Simulation summary

C7H5N4Tl in C2/c by r²SCAN+rVV10 => occupation n_2p per N atom 3.3, occupied N 2p band center relative to the valence band maximum -3.91 eV, occupation n_1s per H atom 0.7, occupied H 1s band center relative to the valence band maximum -5.50 eV